Computed values

trigonal B₃GaAs₄ [P3m1]; DFT-PBEsol; atomic volume: 15.5 Å³ per atom
rhombohedral In₂O₃ (diindium trioxide) [R3̄], +1.5% [112̄0]/[11̄00] shear strain; DD-r2SCANH; calculated band-gap energy: 3.70 eV [experiment: unstrained In2O3 (Ia-3): band gap 2.7 eV (300 K, indirect)]
fergusonite lanthanum orthoniobate [C2/c], (010)-plane biaxial strain: +2%, cell clamped out of plane; DFT-PBEsol; wavenumber of the lowest-lying optical phonon at the Brillouin zone centre (negative if imaginary): 101.1 cm⁻¹; ε∞ (isotropic average): 4.829; isotropically averaged refractive index n(λ → ∞): 2.197 [experiment: unstrained LaNbO4 (C2/c): refractive index 2.087 (at 589 nm, least principal value)]
LaAuSe2 [Pnnm], -4.5% biaxial strain in the (010) plane; PET-OMat-S+D3(BJ) (machine-learned potential) (remark: without LO-TO splitting); ω_max(Γ): 228 cm⁻¹
triclinic Sn₃As₂SeS₅ [P1], (010) in-plane biaxial strain of -0.5%; DFT-PBEsol; unit-cell edge length a: 6.509 angstrom; cell length b: 6.833 angstrom; unit cell dimension c: 6.996 angstrom; crystallographic density Dx: 4.525 g/cm³; mean nearest-neighbour (NN) spacing: 2.455 angstrom; shortest bond length from As to its first coordination sphere: 2.275 angstrom
PtAg [Pmmn]; DFT (LDA); atomic volume: 15.4 Å³ per atom
trigonal Hf₃PtSe₈ [P3̄m1]; HSE06+D3(BJ); ΔHf: -1.26 eV/atom
trigonal Rb₂SnH₆ [P3̄m1]; hybrid DFT (HSE06); ΔHf: -0.01 eV/atom
rock-salt gallium mononitride [Fm3̄m]; PBEsol on HSE06 bands+SOC; electron mobility (directional average, 300 K): 891.1 cm²/(V s); p-type carrier mobility at 300 K (orientational average): 82.24 cm²/(V s) [experiment: GaN (P63mc): electron mobility 900 cm²/(V s) (bulk); GaN (wurtzite, P63mc): hole mobility 30 cm²/(V s)]
tetragonal CaNiGeSi₂ [I4mm]; hybrid DFT (HSE06); ΔHf: -0.45 eV/atom
orthorhombic La₂Ni₂Al [Immm]; SevenNet-l3i5 (machine-learned potential); bulk modulus K: 72 GPa
monoclinic MnFePt₂Ni₈ [C2/m]; DFT-PBEsol; atomic volume: 11.5 Å³ per atom
orthorhombic ZrSi₃C₄ [Amm2]; GFN1-xTB (tight binding) (remark: without LO-TO splitting); ω_max(Γ): 745 cm⁻¹
orthorhombic IrB₂ (iridium diboride) [Pmmn]; DFT (r2SCAN); unit-cell edge length a: 3.147 angstrom; cell length b: 4.523 angstrom; unit cell dimension c: 4.015 angstrom; crystallographic density Dx: 12.43 g/cm³; mean nearest-neighbour (NN) spacing: 1.921 angstrom
hexagonal Mg₂ZnO₃ [P6̄m2], (0001) in-plane biaxial strain of +1%; DFT-PBEsol; calculated minimum vertical band gap: 2.336 eV
cubic Cs₃SO₄F [P4̄3m]; SevenNet-0 (machine-learned potential) (remark: without LO-TO splitting); ω_max(Γ): 993 cm⁻¹
monoclinic CsZnAs [C2/m], at 1 gigapascals; DFT (r2SCAN); d_max from As to its first coordination shell: 2.586 angstrom; ΔV/V: -4.655 %
cubic ScAlRu₂ [Fm3̄m]; revTPSS; ΔHf: -0.53 eV/atom
perovskite bismuth indate [Pna2₁], (010) in-plane biaxial strain of +1%; PET-OMat-S (machine-learned potential); wavenumber of the lowest-lying optical phonon at the Brillouin zone centre (negative if imaginary): 60.32 cm⁻¹
cubic Ag₂Sb [Fm3̄m], constrained to the Rh₂Sb lattice; LAK; DOS within ~0.2 eV of EF: 0.308 states/eV per atom; ⟨vF⟩: 11.08 10⁵ m/s
tetragonal Al₅N₂As₃ [I4̄m2]; r2SCAN+D3(BJ)-ATM; directionally averaged hole effective mass (harmonic mean): 0.422 m₀
VPtS3Se [P3m1]; r2SCAN+D3(BJ); DOS within ~0.2 eV of EF: 0.277 states/eV per atom; spin polarization near EF: 79.66 %; Voigt–Reuss–Hill shear modulus: 17.99 GPa; Young's modulus (Voigt–Reuss–Hill average): 47.25 GPa; stiffness matrix element C11: 114.2 GPa; stiffness matrix element C12: 76.29 GPa
monoclinic LiIBr₂ [C2/m]; DFT-PBEsol (remark: doubtful); ε∞ (isotropic average): 5.144; isotropically averaged refractive index n(λ → ∞): 2.268
orthorhombic LuGeNO₂ [Imma]; mBJ; directionally averaged hole effective mass (harmonic mean): 0.950 m₀
rhombohedral ordered Cd₀.₄Hg₀.₆Te [R3m], (0001) in-plane biaxial strain of -2%; Stillinger-Weber (force field); strain energy: 6.359 meV per atom; ⟨σ∥⟩ (tension positive): -1.540 GPa
tetragonal CuNi₄Al₅ [P4/mmm]; hybrid DFT (HSE06); calculated band-gap energy: 0.00 eV
rhombohedral ordered Si₀.₅Ge₀.₁₂₅Sn₀.₃₇₅ [R3m], (0001) in-plane biaxial strain of +1%; DFT (r2SCAN); wavenumber of the lowest-lying optical phonon at the Brillouin zone centre (negative if imaginary): 38.29 cm⁻¹
orthorhombic Co₂N (dicobalt nitride) [Pnnm]; hybrid DFT (HSE06) (remark: without LO-TO splitting); ω_max(Γ): 647 cm⁻¹
trigonal TiPtS₂Se₂ [P3m1], -1% axial strain in the [11̄00] direction; r2SCAN+D3(BJ); strain energy: 0.835 meV per atom; tension-positive uniaxial stress: -1.275 GPa
tetragonal W₂TiB₂ [P4/mbm]; SevenNet-0 (machine-learned potential) (remark: without LO-TO splitting); ω_max(Γ): 575 cm⁻¹
orthorhombic In₅As₃SO₂ [Pmm2]; PET-OMat-S (machine-learned potential); atomic volume: 27.3 Å³ per atom
monoclinic ordered Ba₀.₅Sr₀.₅AgSb₀.₅As₀.₅ [C2/m]; hybrid DFT (HSE06); mean Sb–neighbor distance (3 nearest neighbors): 2.782 angstrom; mean As–neighbor distance (3 nearest neighbors): 2.668 angstrom